Calculated properties

DFT (r2SCAN) predicts that the complex formed by N substituting for O and Sc substituting for Mg in magnesium oxide (MgO) (defect charge of 0) (remark: such values missed their lab check, which had only other elements; the frozen core may make Mg's shifts 10 to 20% too large) has an initial-state Mg 2p binding-energy shift from the perfect crystal (mean over 2 atoms 2.3 Å from the defect's centre) of -0.28 eV, an initial-state Mg 2p binding-energy shift from the perfect crystal (mean over 2 atoms 2.4 Å from the defect's centre) of -0.28 eV and an initial-state Mg 2p binding-energy shift from the perfect crystal (one atom 3.1 Å from the defect's centre) of -0.36 eV.